| crystal | symmetry | system | method | remark | result |
|---|---|---|---|---|---|
| dissociation of adsorbed Al(CH$_3$)$_3$ into adsorbed Al(CH$_3$)$_2$ and CH$_3$ on the Al/Ir-terminated IrAl(110) surface bearing 7.8 Cl atoms per nm² | - | periodic surface cell of 1.02 square nanometres | harmonic transition-state theory on RPBE//rev-vdW-DF2 | the layer rearranges into a higher form than its reference, and a lower one may exist; only an estimate, as no saddle converged | 300 °C reverse rate constant per site at unit coverages, log10(k/s⁻¹) 10.1 |
| reaction H2* → 2 H* on Al-terminated Al3Ti(110) precovered with 3.6 N(CH3)2 per nm² | - | periodic surface cell of 1.4 square nanometres | RPBE//rev-vdW-DF2 | not checked against measurements | reaction energy at infinite separation of the adsorbed species -0.43 eV |
| reaction TiF2* → TiF* + F* on Al-terminated γ-TiAl(110) precovered with 17.5 Al per nm² | - | periodic surface cell of 1.37 square nanometres | optB88-vdW//rev-vdW-DF2 | this method puts whole depositions too far uphill | reaction energy at infinite separation of the adsorbed species 0.08 eV |
| wet-etch step in which aqueous H$_2$O$_2$ breaks the Zr-O bond of the ZrO$_2$ cluster model ZrF$_3$-OZr(OH)$_3$ while keeping its own O-O bond | - | 3 additional explicit water molecules, 1 M etchant, pathway in which the metal first binds the incoming group | ωB97M-V/C-PCM//B3LYP-D4 | this method missed its lab check; the metal has fewer neighbors than in many solids, so may react far more easily than its film; the metal may hold too few waters; ωB97M-V's barriers on metals are below measured ones; forms with a further bridge, which can be much lower, were left out | largest free energy barrier at 25 °C measured from the reactants or any preceding minimum 64.0 kJ mol⁻¹; decadic logarithm of the Eyring–Polanyi rate per bond in s⁻¹ at 25 °C with etchant at 1 mol dm⁻³ 1.6 |
| solid Cr(C12H13)2 (C12H13 has SMILES Cc1cc2c(C)ccc(C)[c-]2c1) | - | P21/c molecular crystal with 6 formula units in the primitive unit cell | rev-vdW-DF2 | - | mean distance between bonded chromium and carbon atoms 2.158 Å; intermolecular d$_{min}$(C···H) 2.60 Å; shortest intermolecular H···H distance 2.29 Å; shortest intermolecular C···C distance 3.48 Å |
| gas-phase dissociative electron attachment e⁻ + GaCl3(SMe2) → GaCl2(SMe2) + Cl⁻ | - | - | CCSD(T)//ωB97X-D3(BJ) | not checked against measurements | thermodynamic energy threshold E$_{thr}$ at 0 K 0.92 eV |
| amorphous 1:3:2 indium-gallium-zinc oxide | - | Ga atom (bonded to 4 O; 3.79 Å from the defect) at an O vacancy holding one H (charge -1; as H on metal; the missing O was bonded to 2 Ga and 1 Zn; nearest metals Ga at 1.5 Å, Ga at 1.6 Å, Zn at 2.0 Å, Ga at 3.5 Å and Zn at 3.5 Å) | HSE06 on r2SCAN geometries | such values missed their lab check; a learned potential made the glass; metals trap two of the electrons, and in HSE06 such forms are almost never as stable as charge +1 | C_Q (e²qQ/h) of ⁷¹Ga 25.1 MHz |
| loss of H⁺ and H$_2$O from the neutral complex [Ce(C$_6$H$_5$O$_7$)(H$_2$O)$_6$] to form [Ce(C$_6$H$_5$O$_7$)(OH)(H$_2$O)$_4$]⁻ in water | - | ligand, in any protonation state: citrate | r2SCAN-D4/SMD//B3LYP-D4 with no outer waters and a literature proton hydration energy | the same calculation in ωB97M-V/SMD missed its lab check; the method's mean absolute error on like measurements is 4.0 log units; Ce's f orbital was held fixed, which can move it by several kJ/mol | −log₁₀ K$_a$ (T = 25 °C) 11.1 |
| tetragonal PbTiO3 | P4mm | Nb on Pb's site | DD-RSH-CAM | - | PL FWHM (300 K, electron capture, initial charge +3) 0.63 eV |
| IrSi | Pnma | tin incorporated on the iridium sublattice, element-rich limits at μ$_i$ = μ$_i$(pure element) or where a vacancy formation energy reaches zero, other compounds neglected | optB86b-vdW on r2SCAN geometries | not checked against measurements | heat of solution of bulk tin at the Ir-rich limit 2.04 eV; heat of solution of bulk tin at the Si-rich limit 0.74 eV |
| amorphous 1:3:6 indium-gallium-zinc oxide | - | O atom (bonded to 1 Ga and 3 Zn; 3.50 Å from the defect) at interstitial H (charge +1; as a hydroxyl; nearest metals Zn at 2.5 Å, Ga at 2.7 Å, In at 2.8 Å, Zn at 3.0 Å and Zn at 3.1 Å) | DFT-r2SCAN | such values missed their lab check; a learned potential made the glass | ¹⁷O quadrupolar coupling constant C_Q -2.00 MHz; η (EFG) 0.10 |
| monoclinic HfO2 | P21/c | Ba on Hf's site next to F on O's site, in its lowest form at each charge | DFT-r2SCAN | not checked against measurements | relaxation volume at charge -1, Fermi level at the top of the valence band 18.3 Å3; ΔV$_{rel}$ (q = -1, E$_F$ = E$_C$) 17.4 Å3; rate of change of the formation energy with equibiaxial tensile strain in (001), charge -1, Fermi level at the top of the valence band -364 meV/%; slope of defect formation energy vs. tensile strain, uniaxial stress along [100], charge -1, Fermi level at the valence band edge -155 meV/% |